Simulation summary

compound, space group, system, observed, method, theoretical E_gap [eV]
zinc indium aluminum telluride ZnInAlTe4, I-4, -, -, HSE06, 1.93
Na-Li-Ag-Bi compound NaLiAgBi, F-43m, fixed NaLiAgSb cell, -, TASK, 0.00
W-Ir-Pt compound W2IrPt, I4/mmm, -, -, r²SCAN+SOC, 0.00
PdSe2 (palladium diselenide), P21/c, 3 GPa, PdSe2 (Pbca) at ambient pressure: band gap 0.4 eV (thermal gap), HSE06, 0.00
LiPF6, Fm-3m, -, -, r2SCAN, 8.86
SnZn2Mg2GeO8, C2/m, -, -, HSE06, 4.06
MgCd2BeTe4, Pm, -, -, HSE06, 2.23
HfPt2Si2, I4/mmm, -, -, HISS+SOC, 0.00